Simulation summary

Crystal; Symmetry; Case; Method; Result
tetragonal ordered Sr₀.₅Ca₀.₅WO₄; I4̄m2; -; DFT (r2SCAN); average volume per atom 16.0 A^3/atom
tetragonal Pt₈Ga₂As; P4/mmm; -; DFT (r2SCAN); "EFG tensor eigenvalue Vzz for Ga -0.23 ×10²¹ V/m²; ηQ(Ga) 0.00; Ga quadrupolar coupling magnitude 0.948 MHz; highest ν_NQR(Ga) 0.474 MHz; EFG tensor eigenvalue Vzz for As 1.87 ×10²¹ V/m²; ηQ(As) 0.00"
rhombohedral Li₂BaZn₂Si₂; R3̄m; -; DFT (r2SCAN); "small-sphere absorption in water over the 400–700 nm range 10 μm²/μm³; small-sphere absorption in water over the 700–1350 nm range 6.8 μm²/μm³"
tetragonal Sr₂AuIn₈; P4/mmm; -; DFT (r2SCAN); ΔEf -0.37 eV/atom
monoclinic Cs₂Np₂O₇; C2/m; -; r2SCAN shifted to the HSE06 gap; "zero-frequency electronic refractive index 1.90; high-frequency dielectric constant 3.62; refractive index at a wavelength of 589 nm 1.95; static electronic birefringence 0.125; birefringence Δn at 589 nm 0.145; V-number 23"
cubic Ti₃Ge; Pm3̄m; -; DFT (r2SCAN); "imaginary dielectric function ε2 (interband only) at 3 eV 12; imaginary dielectric function ε2 (interband only) at 5 eV 14"
tetragonal ScRuIr₂B; P4/mmm; -; DFT (r2SCAN); "Ir–B nearest-neighbor distance 2.04 angstrom; Ru–B nearest-neighbor distance 2.07 angstrom; Sc–Ru nearest-neighbor distance 2.89 angstrom"
tetragonal MnNi₅As; P4/mmm; -; DFT (r2SCAN); "C11 238 GPa; C12 141 GPa; C13 140 GPa; C33 230 GPa; C44 101 GPa; C66 98.1 GPa"
monoclinic Na₂MgPuS₄; P2/m; -; r2SCAN shifted to the HSE06 gap; "n (λ = 589 nm, E at 40° to c) 2.35; refractive index for 589 nm light polarised parallel to the b-axis 2.61; refractive index for 589 nm light polarised at an angle of 21° to the a-axis 2.70"
RbPbCo2Cl8; R-3; -; r2SCAN+U+rVV10; "magnitude of the Co spin magnetic moment with spin-orbit coupling 2.59 μB; total spin moment (SOC included) 6.58 μB per formula unit"
tetragonal Ca₂Au₃InGe₄; P4̄m2; -; DFT (r2SCAN); "imaginary dielectric function ε2 (interband only) at 3 eV 17; imaginary dielectric function ε2 (interband only) at 5 eV 6.1"
La3AuGeS7; P63; -; DFT (r2SCAN); "barycentre of the filled part of the Ge 4s band referenced to the valence band edge Ev -10.03 eV; occupation n_4p per Ge atom 2.2; occupation n_3p per S atom 4.7; barycentre of the filled part of the S 3p band referenced to the valence band edge Ev -2.30 eV"
Nb5Rh; Cmmm; -; DFT (r2SCAN); "ωp 5.74 eV; vF,rms 5.26 ×10⁵ m/s; interconnect figure of merit ρλ 8.52 ×10⁻¹⁶ Ω m²; plasma frequency along the direction where it is lowest 5.48 eV; ωp,max 6.18 eV; ρλ product along the best axis 7.63 ×10⁻¹⁶ Ω m²"
rhombohedral Ta₂Nb₅Co₆; R3̄m; -; DFT (r2SCAN); "shortest Co–Co distance 2.42 angstrom; Nb–Co nearest-neighbor distance 2.54 angstrom; Ta–Co nearest-neighbor distance 2.66 angstrom; Ta–Nb nearest-neighbor distance 2.75 angstrom"
monoclinic YbSiN₂; P2₁/c; -; DFT (r2SCAN); "Si–N nearest-neighbor distance 1.71 angstrom; Yb–N nearest-neighbor distance 2.36 angstrom"
orthorhombic Tl₂VBr₅; Cmcm; -; r2SCAN+U+rVV10; barycentre of the filled part of the Br 4p band referenced to the valence band edge Ev -1.95 eV
rutile-type VF₂; -; -; GW (G0W0 from r2SCAN); "calculated Eg^dir 4.59 eV; bandgap calculated with spin–orbit coupling (SOC) 4.57 eV; renormalisation factor Z at the valence-band maximum 0.75; quasiparticle renormalization factor Z at the CBM 0.85"
tetragonal La₂Rh₅Cu₂In; P4/mbm; -; DFT (r2SCAN); average volume per atom 17.4 A^3/atom
hexagonal Y₆NiBi₂; P6̄2m; -; r2SCAN+rVV10; net magnetic moment μ 0.49 μB per atom
rhombohedral BaIr₂O₆; R3; recoil-free γ-ray resonance absorption by iridium-193; DFT (r2SCAN); site-averaged isomer shift δIS (rel. to Ir metal) -0.06 mm/s
Al2PuBr8; C2/c; -; r2SCAN+rVV10; average volume per atom 33.4 A^3/atom
monoclinic KAg₅Cl₆; C2/m; -; DFT (r2SCAN); calculated VBM–CBM gap 2.00 eV
Cs7Au4F; C2/m; -; DFT (r2SCAN); "ρλ figure of merit along the worst transport axis 92.6 ×10⁻¹⁶ Ω m²; spin polarisation of the current 5 %"
orthorhombic SrCaAgTe₃; Cmcm; -; r2SCAN+rVV10; "occupation n_4d per Ag atom 9.8; EF-referenced center of mass of the occupied Ag 4d partial DOS -4.13 eV; occupation n_5s per Te atom 1.9; EF-referenced center of mass of the occupied Te 5s partial DOS -10.30 eV; occupation n_5p per Te atom 5.0; EF-referenced center of mass of the occupied Te 5p partial DOS -1.65 eV"
orthorhombic NbVCoPt; Pmmm; -; DFT (r2SCAN); "average Bader charge of Nb 1.02 e; average Bader charge of V 0.96 e; average Bader charge of Co -0.36 e; average Bader charge of Pt -1.63 e"
C13H8AgF3N2O3S2; P-1; -; r2SCAN+rVV10; "electron DOS effective mass 10 m₀; NC (300 K) 8.1e+20 per cm³; energy separation between the two lowest conduction bands 0.18 eV; effective mass of a hole (m*h) 40 m₀; hole DOS mass mdh 11 m₀; VB effective density of states at 300 K 8.8e+20 per cm³"
orthorhombic C₄H₆N₈O₄; Fdd2; -; r2SCAN+rVV10 shifted to the HSE06 gap; "direct-transition absorption onset at α = 1 × 10⁴ cm⁻¹ 4.58 eV; calculated excess of the optical onset over the energy gap 0.05 eV; direct-transition absorption onset at α = 10 × 10⁴ cm⁻¹ 4.61 eV; coefficient of direct absorption for 589 nm light 0.00 per μm; η_max of an ideal 0.5 μm thick solar cell (direct transitions only) 0.0 %"
triclinic AgAlBr₃Cl; P1; -; r2SCAN+rVV10; ΔEf -1.10 eV/atom
monoclinic K₃GeSe₃; C2/m; -; r2SCAN+rVV10; incompressibility 22 GPa
cubic MgTiNiZn; F4̄3m; -; DFT (r2SCAN); "reflectance trough wavelength 420 nm; reflectance at the dip 42 %"
monoclinic Fe₂VSe₄; C2/m; -; DFT (r2SCAN); "EFG tensor eigenvalue Vzz for Fe -5.23 ×10²¹ V/m²; ηQ(Fe) 0.71; EFG tensor eigenvalue Vzz for V 1.90 ×10²¹ V/m²; ηQ(V) 0.79; V quadrupolar coupling magnitude 2.38 MHz; highest ν_NQR(V) 0.476 MHz"
CoPt4; I4/mmm; -; DFT (r2SCAN); "CIE 1976 lightness 88; a* 1; b* coordinate in CIELAB colour space 4; chroma in the CIE L*a*b* colour space 4"